Computed values

At the r2SCAN+rVV10 level, a surface Mo atom (bonded to O and 10 Mo, and to O of the adsorbate; 1.1 Å below the adsorbate-free surface's top heavy atom; one of 2 alike) beside reacted SiMe3(OEt) (split into C3H9Si (on O) and C2H5O (on Mo)) on p(2×1)-O/Mo(110) (0.5 ML, threefold hollow) (surface concentration Γ = 0.89 nm⁻²) (remark: other products may be lower) shows a bond length Mo-O of 2.08 Å, a shortest bond length Mo-Mo of 2.60 Å, a longest bond length Mo-Mo of 3.23 Å and a bond length Mo-O (to the adsorbate) of 2.20 Å.